Simulation summary

With r2SCAN meta-GGA, we obtain for HfTaNi₂Al₂ (space group Cmc2₁, no. 36) (partner: sapphire(0001)) a r2SCAN work of adhesion Wad to α-Al₂O₃(0001) of 2.97 J/m².
Calculations on the BaNb₇O₉ (001)/SrO (100) interface with r²SCAN+rVV10 (remark: this method failed a lab check: work of separation) yield a work per unit area to separate the interface into two free surfaces of 1.07 J/m².
Calculations on Ta2Nb10SnC4P7 (space group P-6m2) with r2SCAN meta-GGA yield an E_hull (compound itself excluded from the hull) of 14 meV/atom, a cohesive energy of the solid of 6.64 eV per atom and a density of states at the Fermi energy of 0.34 per eV per atom.
With HSE06 hybrid DFT, we obtain for Cd₆OS₅ (space group P4̄m2, no. 115) a theoretical smallest valence-to-conduction band separation at the same k-point of 1.85 eV and a theoretical E_gap with SO coupling of 1.83 eV.
Calculations on the CeO₂ (111)/BaF₂ (111) interface with r²SCAN+rVV10 yield a work per unit area to separate the interface into two free surfaces of 0.461 J/m², a shortest interfacial contact distance of 2.30 angstrom and an interface dipole of 0.850 eV.
With r2SCAN meta-GGA, we obtain for Hf₅Al₃N (space group P6₃/mcm, no. 193) a ΔHf of -0.7 eV per atom.
With r²SCAN+rVV10, we obtain for the Pt₂Ge (101̄0)/BaO (100) interface a shortest interfacial contact distance of 1.85 angstrom and an interface dipole of 2.74 eV.
With r²SCAN+rVV10, we obtain for the SrF₂ (110)/XeF₂ (110) interface, fit 3 a work per unit area to separate the interface into two free surfaces of 0.244 J/m², a shortest interfacial contact distance of 2.80 angstrom and an interface dipole of 0.0961 eV.
Calculations on InZrTe (space group P4/nmm, no. 129) with r2SCAN meta-GGA yield a ρ of 7.59 g/cm3, an E_hull (compound itself excluded from the hull) of 55 meV/atom, a cohesive energy of the solid of 4.15 eV per atom and a density of states at the Fermi energy of 0.50 per eV per atom.
With r²SCAN+rVV10, we obtain for the hexagonal BN (0001)/MgO (100) interface a work per unit area to separate the interface into two free surfaces of 0.399 J/m², a shortest interfacial contact distance of 2.90 angstrom and an interface dipole of -0.127 eV.
Calculations on BaF₂ (111) grown on KInTe₂ (100) with r²SCAN+rVV10 with HSE06 band edges yield a valence band offset ΔEv (positive if lower in KInTe₂) of -4.16 eV and a conduction band offset ΔEc (positive if lower in KInTe₂) of 3.06 eV.
With r²SCAN+rVV10, we obtain for Pnma CoB(001) on Pnma GdGaO3(110) (remark: this method failed a lab check: work of separation) a work per unit area to separate the interface into two free surfaces of 1.86 J/m².